DFT results

Calculations on CuCoF5 [Immm] with r²SCAN+U yield a NN Co–F separation of 1.76 Å and a NN Cu–F separation of 1.79 Å.

Calculations on CrMnB [C2/c] with r2SCAN yield a minimum B–B interatomic distance of 1.89 Å, a NN Cr–B separation of 2.18 Å and a NN Mn–B separation of 2.18 Å.